First-principles data

Task: estimate the r2SCAN with semicore states result for a Zn atom (bonded to 3 O at 1.88 to 1.93 Å) in amorphous In-Ga-Zn oxide (In:Ga:Zn = 1:1:2) (defect-free, quenched sample 5) (remark: such values missed their lab check; a learned potential made the glass).
Answer: ⁶⁷Zn quadrupole coupling constant (C_Q) 55.5 MHz

Task: estimate the LAK on r2SCAN geometries result for a Zn atom (bonded to 4 O; 2.68 Å from the defect) at interstitial H (charge -1; as a hydroxyl; nearest metals Ga at 2.5 Å, Ga at 2.6 Å, Zn at 2.7 Å, Zn at 2.7 Å and Zn at 3.0 Å) in amorphous In-Ga-Zn oxide (In:Ga:Zn = 2:1:2) (remark: such values missed their lab check; a learned potential made the glass; it may ionize in a larger cell; metals trap two of the electrons, and in HSE06 such forms are almost never as stable as charge +1; includes a lasting rearrangement of the glass).
Answer: ⁶⁷Zn quadrupole coupling constant (C_Q) 14.3 MHz

Q: What does DFT (r2SCAN) give for a Zn atom (bonded to 4 O; 2.71 Å from the defect) at interstitial H (charge +1; as a hydroxyl; nearest metals Zn at 2.4 Å, In at 2.5 Å, Zn at 2.6 Å, In at 2.7 Å and Zn at 2.7 Å) in amorphous In-Zn mixed oxide with a molar In-to-Zn ratio of 1:1 (remark: such values missed their lab check; a learned potential made the glass; includes a lasting rearrangement of the glass)?
A: The ⁶⁷Zn quadrupole coupling constant (C_Q) is -17.5 MHz and the quadrupolar asymmetry parameter ηQ is 0.42.

Task: estimate the r2SCAN with semicore states result for a Zn atom (bonded to 5 O at 1.90 to 2.48 Å) in amorphous InGaZnO4 of low density (5.53 g/cm³) (defect-free, quenched sample 2) (remark: such values missed their lab check; a learned potential made the glass).
Answer: ⁶⁷Zn quadrupole coupling constant (C_Q) 33.7 MHz

Task: estimate the HSE06 on r2SCAN geometries result for a Zn atom (bonded to 4 O; 3.54 Å from the defect) at interstitial H (charge -1; as H on metal; nearest metals Zn at 1.6 Å, Zn at 1.8 Å, Zn at 2.3 Å, Zn at 3.1 Å and In at 3.3 Å) in amorphous In-Zn mixed oxide with a molar In-to-Zn ratio of 1:2 (remark: such values missed their lab check; a learned potential made the glass; usually not the lowest form at this charge; includes a lasting rearrangement of the glass).
Answer: ⁶⁷Zn quadrupole coupling constant (C_Q) 25.1 MHz

Q: What does HSE06 on r2SCAN geometries give for a Zn atom (bonded to 4 O; 3.99 Å from the defect) at interstitial H (charge -1; as H on metal; nearest metals Zn at 1.6 Å, Zn at 1.8 Å, In at 2.9 Å, Zn at 3.0 Å and In at 3.3 Å) in amorphous In-Ga-Zn-O (In:Ga:Zn = 1:1:4) (remark: such values missed their lab check; a learned potential made the glass; usually not the lowest form at this charge)?
A: The ⁶⁷Zn quadrupole coupling constant (C_Q) is 22.9 MHz.

Task: estimate the LAK on r2SCAN geometries result for a Zn atom (bonded to 4 O; 2.70 Å from the defect) at interstitial H (charge +1; as a hydroxyl; nearest metals Zn at 2.5 Å, Zn at 2.5 Å, Zn at 2.5 Å, Zn at 2.6 Å and Zn at 2.7 Å) in amorphous In-Zn mixed oxide with a molar In-to-Zn ratio of 1:5 (remark: such values missed their lab check; a learned potential made the glass).
Answer: ⁶⁷Zn quadrupole coupling constant (C_Q) 18.4 MHz

Q: What does DFT (r2SCAN) give for a Zn atom (neighbours O at 1.92, 1.92 and 2.05 Å; H at 1.63 Å; nearest metal Zn at 2.60 Å; 1.63 Å from the defect) at an O vacancy holding one H (charge -1; as H on metal; the missing O was bonded to 4 Zn; nearest metals Zn at 1.6 Å, Zn at 1.8 Å, Zn at 1.9 Å, Zn at 2.1 Å and Zn at 2.9 Å) in amorphous Ga-Zn mixed oxide with a molar Ga-to-Zn ratio of 1:2 (remark: such values missed their lab check; a learned potential made the glass; it may ionize in a larger cell; metals trap two of the electrons, and in HSE06 such forms are almost never as stable as charge +1)?
A: The ⁶⁷Zn quadrupole coupling constant (C_Q) is 31.9 MHz and the quadrupolar asymmetry parameter ηQ is 0.39.

Q: What does HSE06 on r2SCAN geometries give for a Zn atom (bonded to 4 O; 2.45 Å from the defect) at interstitial H (charge -1; as a hydroxyl; nearest metals Zn at 2.4 Å, Zn at 2.7 Å, In at 2.7 Å, In at 2.7 Å and In at 2.8 Å) in amorphous In-Ga-Zn oxide (In:Ga:Zn = 1:3:6) (remark: such values missed their lab check; a learned potential made the glass; metals trap two of the electrons, and in HSE06 such forms are almost never as stable as charge +1; includes a lasting rearrangement of the glass; the sign means little, as η is near 1)?
A: The ⁶⁷Zn quadrupole coupling constant (C_Q) is 20.9 MHz.

Q: What does DFT (r2SCAN) give for a Zn atom (bonded to 4 O; 3.73 Å from the defect) at an O vacancy (charge 0; the missing O was bonded to 1 In and 3 Zn; nearest metals In at 1.7 Å, Zn at 1.8 Å, Zn at 1.9 Å, Zn at 2.3 Å and Zn at 3.4 Å) in amorphous In-Zn mixed oxide with a molar In-to-Zn ratio of 1:3 (remark: such values missed their lab check; a learned potential made the glass)?
A: The ⁶⁷Zn quadrupole coupling constant (C_Q) is 29.1 MHz and the quadrupolar asymmetry parameter ηQ is 0.11.

Task: estimate the LAK on r2SCAN geometries result for a Zn atom (bonded to 4 O; 4.00 Å from the defect) (the higher in coupling of 2 such) at an O vacancy holding one H (charge -1; as H on metal; the missing O was bonded to 1 Ga and 3 Zn; nearest metals Zn at 1.4 Å, Zn at 1.9 Å, Zn at 2.0 Å, Ga at 2.3 Å and Zn at 3.3 Å) in amorphous Ga-Zn mixed oxide with a molar Ga-to-Zn ratio of 1:5 (remark: such values missed their lab check; a learned potential made the glass; it may ionize in a larger cell; metals trap two of the electrons, and in HSE06 such forms are almost never as stable as charge +1).
Answer: ⁶⁷Zn quadrupole coupling constant (C_Q) 27.6 MHz

Q: What does HSE06 on r2SCAN geometries give for a Zn atom (bonded to 4 O at 1.91 to 2.21 Å) in amorphous In-Ga-Zn oxide (In:Ga:Zn = 2:1:1) (defect-free, quenched sample 5) (remark: such values missed their lab check; a learned potential made the glass)?
A: The ⁶⁷Zn quadrupole coupling constant (C_Q) is 30.8 MHz.